{"formula": "VCo5", "sg": "Cmmm", "xc": "r²SCAN", "ρλ along the worst axis [×10⁻¹⁶ Ω m²]": 10.3, "transport spin polarization [%]": -25}